{"compound": "magnesium gallium telluride Mg2Ga2Te5", "space_group": "P-3m1", "method": "optB86b-vdW", "magnetic moment [μ_B/atom]": 0.00}